{"compound": "bixbyite indium sesquioxide", "space_group": "Ia-3", "system": "Mo_In-F_i associate, charge 0, spin 1, on the In site with 6 O at a mean 2.19 Å, about C1 symmetry, nucleus: In with 6 O at 2.13 to 2.23 Å, 3.4 Å from the atom with the most spin", "method": "DD-PBE0 on HSE06 geometries", "NQCC of ¹¹⁵In [MHz]": 115, "Voronoi atomic spin population ρ [electrons]": 0.007}